Simulation summary

| formula | symmetry | case | functional | energy of formation [eV] |
|---|---|---|---|---|
| NiCu₅Al₂ | P4/mmm, no. 123 | neutral Al_Cu (next to 4 Al, 6 Cu and 2 Ni), relative to the pure elements, supercell of 32 atoms | DFT-r2SCAN | -0.54 |
| Sc₃Ni₈In | R3m, no. 160 | neutral Vac_Ni (site 1 of 4), relative to the pure elements, supercell of 36 atoms | DFT-r2SCAN | 1.52 |